the reaction HI* → H* + I* on Ru(0001) precovered with 11.8 O per nm², 1.02 nm² cell by harmonic transition-state theory on RPBE//rev-vdW-DF2 (remark: any barrier to entering the layer is left out; the saddle is mainly another motion than the bond's breaking) → log10 of the reaction probability per collision from the gas (300 °C, if the layer doesn't block it) -5.7
the reaction Mo(CH2CHCHCH2)3* → Mo(CH2CHCHCH2)2* + CH2CHCHCH2* on Mo(110) precovered with 11.4 H per nm², 1.75 nm² cell by harmonic transition-state theory on RPBE//rev-vdW-DF2 (remark: the barrier may be far too high, as the path may not begin at the reactant's lowest pose; may be too fast, as any rise to the separated fragments isn't counted) → log10 of the reaction probability per collision from the gas (300 °C, if the layer doesn't block it) -17.8
H2O* decomposition to OH* + H* over Rh(211) in the presence of coadsorbed ethylcyclopentadienyl (EtCp) at 1.7 nm⁻², surface cell area 1.78 nm² by harmonic transition-state theory on r2SCAN+rVV10//rev-vdW-DF2 (remark: the same calculation in rev-vdW-DF2 missed its lab check on clean surfaces' barriers; any barrier to entering the layer is left out; the slab's lower magnetic state isn't used) → log10 of the reaction probability per collision from the gas (300 °C, if the layer doesn't block it) -1.2